PBE run on Hf₃W₃Zr₂C₄ (space group P3m1, #156) finished: density of states within about 0.4 eV of the Fermi energy = 0.645 states/eV per atom
PBE+D3(BJ) run on AlBP₂ (space group P-6m2, #187), in the unit cell of AlBAs₂ finished: density of states within about 0.4 eV of the Fermi energy = 0.391 states/eV per atom